{"compound": "bare TiN(100)", "system": "one impact of a neutral 50 eV Ar atom, incident at 55° from the normal, on a line that passes 1.89 Å from N at the top and 1.72 Å from Ti 0.2 Å below the top, slab at 0 K, depths below the host's highest atom, negative above it", "method": "r²SCAN molecular dynamics", "remark": "one trajectory, not a mean", "ΔPE at 26.1 fs [eV]": 3.13, "ΔPE at 30.5 fs [eV]": 5.30, "ΔPE at 43 fs [eV]": 15.45, "ΔPE at 60.7 fs [eV]": 17.58, "ΔPE at 86.8 fs [eV]": 15.55, "ΔPE at 106.1 fs [eV]": 12.27}
{"compound": "H-passivated Si(110) (one H per top Si) with 9.6 per nm² of supplementary H", "system": "recoil ejection of SiH3 from the surface, 1.25 nm² cell, 0 K, one simulation of a 8.292 eV kick along the outward normal to the whole SiH₃ unit, which is anchored by 1 Si-Si bond and whose Si sits 2.44 Å below the top atom", "method": "r²SCAN molecular dynamics", "ΔPE at 118.01 fs [eV]": 3.22, "ΔPE at 131.8 fs [eV]": 3.36}
{"compound": "Br-modified hydroxylated m-HfO₂(1̄11) (2.3 terminal + 2.3 bridging OH/nm², 3.1 OH/nm² replaced by Br)", "system": "recoil ejection of HfBr from the surface, outward-normal kick to the whole HfBr group incl. shared ligands, 5 Hf-O, 1 Hf-Br and 1 Br-Hf bonds to the surface, Hf 2.05 Å below the highest atom, 1.31 nm² cell, 0 K, one trajectory, 23.82 eV recoil", "method": "r²SCAN molecular dynamics", "ΔPE at 13.3 fs [eV]": 1.76, "ΔPE at 25.3 fs [eV]": 4.14, "ΔPE at 38.8 fs [eV]": 6.57, "ΔPE at 55.3 fs [eV]": 9.14, "ΔPE at 73.3 fs [eV]": 12.19, "ΔPE at 94.3 fs [eV]": 14.67}
{"compound": "CH₃-functionalized amorphous SiO₂ (4.1 Si-CH₃ per nm²)", "system": "one impact of a neutral 15 eV Ar atom, impact along the surface normal, b = 0.98 Å relative to H 1.2 Å above the top and b = 1.54 Å relative to H 1.4 Å above the top, slab at 0 K, depths from the host's highest atom, sign negative above it", "method": "r²SCAN molecular dynamics", "remark": "the total energy wasn't well conserved; one trajectory, not a mean; a learned potential made the glass", "ΔPE at 49.3 fs [eV]": 5.88, "ΔPE at 70.7 fs [eV]": 8.50, "ΔPE at 167.8 fs [eV]": 5.83, "ΔPE at 251.4 fs [eV]": 5.78, "ΔPE at 341.1 fs [eV]": 4.97, "ΔPE at 503.1 fs [eV]": 3.71}
{"compound": "W(110) surface, bare before 7.1 Cl per nm² were added", "system": "one impact of a neutral 25 eV Ar atom, normal incidence, b(Cl) = 1.48 Å and b(W) = 0.57 Å, with Cl 1.9 Å above the top and W at it, T_s = 0 K, depth counted from the highest atom of the host, positive below", "method": "r²SCAN molecular dynamics", "remark": "one trajectory, not a mean", "ΔPE at 1.2 fs [eV]": -0.02, "ΔPE at 7.1 fs [eV]": 0.06, "ΔPE at 13 fs [eV]": 0.77, "ΔPE at 19.2 fs [eV]": 3.70, "ΔPE at 26 fs [eV]": 7.64, "ΔPE at 34.1 fs [eV]": 7.73}